Simulation summary

With CCSD(T)//ωB97X-D3(BJ), we obtain for the gas-phase dissociative electron attachment e⁻ + Sb(SiMe3) → Sb + SiMe3⁻ (remark: not checked against measurements) a thermochemical reaction threshold ΔE(0 K) of 1.29 eV.